When Sc2C in R-3m is calculated with DFT (r2SCAN) (remark: the magnetic order is undecided), the maximum magnetic moment on an individual atom is 0.02 μB, the net magnetization is 0.04 T and the abs((N_↑ − N_↓)/(N_↑ + N_↓)) at EF is 37 %.

We ran DFT (r2SCAN) on Zr3Ni2CuSn3 in P3m1 and found that its ΔEf is -0.62 eV atom⁻¹.